{"formula": "CoIn4", "sg": "Ccce", "case": "on the lattice of CoSn4", "xc": "PBEsol", "remark": "doubtful", "net moment [μB/atom]": 0.02}
{"formula": "orthorhombic AlInSb2", "sg": "C222, #21", "case": "keeping the InGaSb2 lattice", "xc": "r2SCAN", "density of states within about 0.2 eV of the Fermi level [states/eV per atom]": 0.352, "mean Fermi velocity [10⁵ m/s]": 10.59}